Simulation summary

Q: What does GGA-PBEsol give for the (010) surface plane of SrAgBiSe3 [No. 11] (4.2 Å film)?
A: The valence band maximum below the vacuum level is 5.12 eV.

Task: estimate the optB88-vdW result for Ta-site Sn (site 2 of 2) in Ta3N5 [No. 63] (8.33% Sn).
Answer: computed widest band gap in the vicinity of the Fermi level 1.609 eV and computed energy separation between the highest filled and lowest empty states 0.000 eV

Q: What does rev-vdW-DF2 give for a neutral As vacancy (site 1 of 3) in In2Al3As3Sb2 [Imm2] (50-atom cell, from the pure elements) (remark: doubtful: it includes the strain energy of another functional's geometry)?
A: The formation enthalpy is 2.17 eV.

Task: estimate the DD-RSH-CAM result for a neutral P vacancy (site 1 of 3) in In6P5As [No. 25] (24-atom cell) (remark: doubtful).
Answer: M_tot per cell 0.500 μB and maximum spin magnetic moment on a single atom 0.081 μB

Task: estimate the mBEEF result for Sn-site Sb in PbSnS2 [No. 2] (1 in 8) (remark: doubtful: it includes the strain energy of another functional's geometry).
Answer: substitutional energy 0.76 eV

Task: estimate the TASK result for CuAgCdGeS2Se2 [No. 5].
Answer: computed energy band gap 0.96 eV

Task: estimate the HSE result for the (0001) surface of BaMg3 [P63/mmc] (8.0 Å film).
Answer: computed energy band gap 0.00 eV

Task: estimate the HSE result for Mg-site Ni in ilmenite-type MgGeO3 [No. 148] (1 in 8) (remark: doubtful: it includes the strain energy of another functional's geometry).
Answer: substitutional energy 2.81 eV